Simulation summary

We ran r²SCAN on orthorhombic Ca1 In1 Pt1(210) surface (Pnma, No. 62) and found that its adsorption energy of intact H2O (r²SCAN) is -0.85 eV. We ran QSGW with the vertex on cubic ordered Mg0.25Hg0.75S (P-43m, No. 215) and found that its bandgap Eg (QSGW + vertex) is 1.71 eV and its vertex-corrected QSGW direct band gap is 1.71 eV.